Calculated properties

tetragonal YCuAu<sub>2</sub> (space group P4/mmm) by TM => formation enthalpy -0.30 eV per atom
Cs3RbTl2In2Te4 (space group Pm) by PBEsol => formation enthalpy -0.59 eV per atom
tetragonal BaRu<sub>2</sub>GeP (space group I4mm) by MS-PBEl => formation enthalpy -0.68 eV per atom
K2NiF4-type Ca<sub>2</sub>SiO<sub>4</sub> by PBEsol => formation enthalpy -3.03 eV per atom; vs experiment: Ca2SiO4 (phase not stated): formation enthalpy = -538.5 kcal/mol (298 K)